DFT results

Task: estimate the r2SCAN+SOC result for L12 FePd3 (space group Pm-3m) (+4.5% biaxial strain in the (110) plane).
Answer: net magnetic moment μ 1.1 μ_B/atom
In experiments on unstrained FePd3 (Cu3Au type, Pm-3m), the saturation moment per atom is 1.09 μB (0 K, ordered state).

Task: estimate the MGGAC result for L12 Ni3Pt (space group Pm-3m) (biaxially strained by +1% in the (110) plane).
Answer: net magnetic moment μ 0.7 μ_B/atom
As measured, unstrained Ni3Pt (Cu3Au type (L1_2), ordered, Pm-3m) has a saturation moment per atom of 0.38 μB (annealed, ordered; extrapolated to 0 K).

Task: estimate the hybrid DFT (HSE06) result for Sc2HfMn (space group P4/mmm).
Answer: net magnetic moment μ 1.1 μ_B/atom

Task: estimate the GAM result for AlTiO3 (space group R-3) (+1% equibiaxial strain in (0001), other strain components zero).
Answer: net magnetic moment μ 0.2 μ_B/atom